First-principles data

Within PBE+D3(BJ), ordered MgS<sub>0.5</sub>Se<sub>0.5</sub> (P-4m2) (-1.6% uniaxial strain along [001]) is found to have a volume per atom of 23.9 Å³ per atom.

Ti<sub>2</sub>NbVO<sub>8</sub> (Cmm2) (+2.4% uniaxial strain along [010]) was studied in MACE-MPA-0 (machine-learned potential), where its volume per atom equals 11.4 Å³ per atom.

Co<sub>3</sub>Pd (R-3m) was studied in PET-OMat-S (machine-learned potential), where its volume per atom equals 12.2 Å³ per atom.

ZnB4Ge (Pmmm) (at 3 GPa) was studied in LDA, where its volume per atom equals 9.0 Å³ per atom.

Within PBE, Cd<sub>3</sub>S<sub>2</sub>Te (P3m1) is found to have a volume per atom of 29.2 Å³ per atom.

Within PBE, Er2V2Cr2Ga5 (Ibam) is found to have a volume per atom of 16.5 Å³ per atom.

Within r2SCAN+D3(BJ), TaCl<sub>2</sub>I<sub>2</sub> (Immm) is found to have a volume per atom of 30.3 Å³ per atom.

Within PET-OMAD-S (machine-learned potential), CsKCl2 (R-3m) (at 2 GPa) is found to have a volume per atom of 31.9 Å³ per atom.